According to PET-OMAD-S (machine-learned potential), Mo2Ru2CoIrSi6 (Fmm2) (+2.4% shear strain between [010] and [001]) has a lowest optical phonon frequency at Γ (imaginary shown as negative) of 122.5 cm^-1.
At the optPBE-vdW level, rhombohedral CsCaSCl (No. 160) (in the CaTlSCl lattice) shows a lowest optical phonon frequency at Γ (imaginary shown as negative) of 82.35 cm^-1.
At the PBEsol level, trigonal ordered Ge<sub>0.75</sub>Si<sub>0.25</sub> (No. 164) shows a lowest optical phonon frequency at Γ (imaginary shown as negative) of 51.73 cm^-1, an orientation-averaged phonon thermal conductivity at 300 K of 37.18 W/(m·K), a lattice contribution to the thermal conductivity normal to the c axis at 300 K of 42.21 W/(m·K) and a mean κ<sub>lat</sub> of the monoisotopic crystal at T = 300 K of 41.05 W/(m·K).
At the BEEF-vdW level, CsRbSe (F-43m) shows a lowest optical phonon frequency at Γ (imaginary shown as negative) of 65.35 cm^-1.
At the PET-OMAD-S (machine-learned potential) level, tetragonal ordered Cd<sub>0.75</sub>Hg<sub>0.25</sub>Pt (No. 139) shows a lowest optical phonon frequency at Γ (imaginary shown as negative) of 68.24 cm^-1.
According to HSE06, trigonal TiVSiC<sub>3</sub> (No. 156) (P = 1.5 GPa) has a lowest optical phonon frequency at Γ (imaginary shown as negative) of 111.3 cm^-1.
According to SevenNet-l3i5 (machine-learned potential), monoclinic barium copper gold oxide Ba<sub>2</sub>CuAuO<sub>4</sub> (No. 12) has a lowest optical phonon frequency at Γ (imaginary shown as negative) of 20.08 cm^-1.
At the LDA level, In2GaAsSb2 (I-4m2) shows a lowest optical phonon frequency at Γ (imaginary shown as negative) of 44.41 cm^-1.
According to PBEsol, monoclinic Au<sub>2</sub>Ca<sub>4</sub>SbP (No. 10) (in the Ca<sub>4</sub>Au<sub>2</sub>AsP lattice) has a lowest optical phonon frequency at Γ (imaginary shown as negative) of -65.09 cm^-1.
At the PBEsol level, Cu2HgTiSSe3 (Cm) (+1.5% shear strain between [001] and [010]) shows a lowest optical phonon frequency at Γ (imaginary shown as negative) of 33.25 cm^-1.
At the PET-OMAD-S (machine-learned potential) level, InGa2P2Sb (Imm2) (-0.75% uniaxial strain along [010]) shows a lowest optical phonon frequency at Γ (imaginary shown as negative) of 50.90 cm^-1.
According to PBEsol, monoclinic barium cadmium calcium selenide Ba<sub>2</sub>CdCaSe<sub>4</sub> (No. 10) (in the Ba<sub>2</sub>SrCaSe<sub>4</sub> lattice) has a lowest optical phonon frequency at Γ (imaginary shown as negative) of 19.78 cm^-1.